DFT results

Within DFT-HSE06, an Au atom occupying a Pd lattice site (Au(Pd)) (site 4 of 5) in tetragonal Pd14FeNb (P4/mmm) (substitution level 1/28) is found to have a density of states within about 0.4 eV of the Fermi energy of 0.534 states/eV per atom, a spin polarization around the Fermi energy of -22.24 %, a net spin magnetisation per cell of 9.64 Bohr magnetons and a largest local spin magnetic moment μ_spin of 3.843 Bohr magnetons.
Within DFT-PBEsol, a neutral Pd vacancy (V(Pd)) (site 5 of 5) in tetragonal AlPd14Hf (P4/mmm) (32 atoms per supercell) is found to have a density of states within about 0.4 eV of the Fermi energy of 0.967 states/eV per atom.
Within DFT-r2SCAN, a Ga atom occupying a Si lattice site (Ga(Si)) (4-fold site) in monoclinic Ni2CoSi6 (C2/m) (substitution level 1/24) is found to have a density of states within about 0.4 eV of the Fermi energy of 0.156 states/eV per atom.
Within AM05, a neutral As self-interstitial (As(i)) in tetragonal Ni5GeAs (P4/mmm) (28 atoms per supercell) is found to have a density of states within about 0.4 eV of the Fermi energy of 0.640 states/eV per atom.
A Te atom occupying a Se lattice site (Te(Se)) in tetragonal AgRh2Se4 (I41/amd) (substitution level 1/16) was studied in DFT-r2SCAN, where its density of states within about 0.4 eV of the Fermi energy equals 0.485 states/eV per atom.
Within DFT-r2SCAN, tetragonal Sn4Cu4AuPd3 (I4mm) (remark: doubtful) is found to have a density of states within about 0.4 eV of the Fermi energy of 0.396 states/eV per atom.
Within r²SCAN+SOC, a neutral Ge vacancy (site 5 of 12) in SnGe6Si (Cm) (32-atom cell) is found to have a density of states within about 0.4 eV of the Fermi energy of 0.128 states/eV per atom.
trigonal Pd8YCaB2 (P-31m) was studied in DFT-r2SCAN, where its density of states within about 0.4 eV of the Fermi energy equals 0.281 states/eV per atom.
N substituting for C (next to 6 Zr) in HfZr3C4 (R-3m) (1 in 16) was studied in DFT-r2SCAN, where its density of states within about 0.4 eV of the Fermi energy equals 0.136 states/eV per atom.
Cu substituting for Co in V3Co (Pm-3n) (1 in 8) was studied in DFT (LDA), where its density of states within about 0.4 eV of the Fermi energy equals 1.153 states/eV per atom.
A Sn atom occupying a Bi lattice site (Sn(Bi)) in monoclinic BiSc4As2 (P21/m) (substitution level 1/4) was studied in DFT-HSE06, where its density of states within about 0.4 eV of the Fermi energy equals 0.430 states/eV per atom.
Within r²SCAN-L, Nb substituting for V in V2WFe (Fm-3m) (1 in 16) is found to have a density of states within about 0.4 eV of the Fermi energy of 0.791 states/eV per atom.
Cd substituting for Pd (next to 2 Al, 7 Pd and 4 Sc) in Sc2Pd5Al (Pbam) (1 in 20) was studied in DFT (LDA), where its density of states within about 0.4 eV of the Fermi energy equals 0.556 states/eV per atom.
A neutral C vacancy (V(C)) in hexagonal Ti4C2PSe (P-6m2) (32 atoms per supercell) was studied in DFT-HSE06, where its density of states within about 0.4 eV of the Fermi energy equals 0.316 states/eV per atom.
A Bi atom occupying a Sn lattice site (Bi(Sn)) (site 2 of 2) in trigonal Sn2NbHfS8 (P3m1) (substitution level 1/6) was studied in TM, where its density of states within about 0.4 eV of the Fermi energy equals 0.248 states/eV per atom.
Within DFT-r2SCAN, a Ru atom occupying a Ti lattice site (Ru(Ti)) in L12 Al3Ti (Pm-3m) (doped with 11.1% ruthenium) is found to have a density of states within about 0.4 eV of the Fermi energy of 0.502 states/eV per atom.
Within DFT-PBEsol, a neutral Si antisite on the Pd site (Si(Pd)) (site 3 of 3) in monoclinic NiPd3Si4 (Pm) (32 atoms per supercell) is found to have a density of states within about 0.4 eV of the Fermi energy of 0.310 states/eV per atom.
Within DFT-PBEsol, a Cu atom occupying a Pd lattice site (Cu(Pd)) (next to 8 Pd and 4 W) in tetragonal Pd7W (I4/mmm) (doped with 7.14% copper) is found to have a density of states within about 0.4 eV of the Fermi energy of 0.852 states/eV per atom.
Within DFT-PBEsol, P substituting for Si (site 1 of 6) in Si3C2Ge (P1) (1 in 12) is found to have a density of states within about 0.4 eV of the Fermi energy of 0.176 states/eV per atom.
monoclinic Sn6Te3Se2 (C2/m) was studied in DFT (LDA), where its density of states within about 0.4 eV of the Fermi energy equals 0.370 states/eV per atom.
A Pd atom occupying a Cr lattice site (Pd(Cr)) in L12 Pt3Cr (doped with 12.5% palladium) was studied in DFT-HSE06, where its density of states within about 0.4 eV of the Fermi energy equals 0.840 states/eV per atom, its spin polarization around the Fermi energy equals 21.30 %, its net spin magnetisation per cell equals 25.28 Bohr magnetons and its largest local spin magnetic moment μ_spin equals 3.516 Bohr magnetons.
A neutral Cu vacancy in ScNi4Cu (F-43m) (24-atom cell) was studied in optB88-vdW, where its density of states within about 0.4 eV of the Fermi energy equals 0.940 states/eV per atom.
Within vdW-DF3-opt2, tetragonal NbTiSe (P4/nmm) is found to have a density of states within about 0.4 eV of the Fermi energy of 0.649 states/eV per atom.
A neutral Ti-on-P antisite in TiPt5P (P4/mmm) (28-atom cell) was studied in DFT-HSE06, where its density of states within about 0.4 eV of the Fermi energy equals 0.396 states/eV per atom.
Within DFT-PBEsol, a neutral Fe vacancy (V(Fe)) (13-fold site) in hexagonal Fe6BGe2 (P-62m) (27 atoms per supercell) is found to have a density of states within about 0.4 eV of the Fermi energy of 0.694 states/eV per atom, a spin polarization around the Fermi energy of -37.93 %, a net spin magnetisation per cell of 34.23 Bohr magnetons and a largest local spin magnetic moment μ_spin of 2.271 Bohr magnetons.
Within DFT-PBEsol, Sc3AgIn2 (P-3m1) is found to have a density of states within about 0.4 eV of the Fermi energy of 0.833 states/eV per atom.
Within r²SCAN+D3(BJ)-ATM, WMo2Ge3Si3 (Cm) is found to have a density of states within about 0.4 eV of the Fermi energy of 0.136 states/eV per atom.
A Sb atom occupying a Pt lattice site (Sb(Pt)) in trigonal PtSnZrSe6 (P3m1) (substitution level 1/4) was studied in rev-vdW-DF2, where its density of states within about 0.4 eV of the Fermi energy equals 0.274 states/eV per atom.
A Mo atom occupying a Fe lattice site (Mo(Fe)) in cubic FeSi (Pm-3m) (substitution level 1/16) was studied in DFT-PBEsol, where its density of states within about 0.4 eV of the Fermi energy equals 0.362 states/eV per atom.
Within r²SCAN-L, a neutral Nb-on-Al antisite in Nb2Cr3Al (R-3m) (24-atom cell) is found to have a density of states within about 0.4 eV of the Fermi energy of 0.718 states/eV per atom.
Within DFT-r2SCAN, a Sc atom occupying a Cu lattice site (Sc(Cu)) in infinite-layer CuCaO2 (substitution level 1/8) is found to have a density of states within about 0.4 eV of the Fermi energy of 0.153 states/eV per atom.
Within DFT-PBEsol, a Bi atom occupying a P lattice site (Bi(P)) (site 4 of 8) in monoclinic Nb5Ta3P8 (Cm) (substitution level 1/16) is found to have a density of states within about 0.4 eV of the Fermi energy of 0.240 states/eV per atom.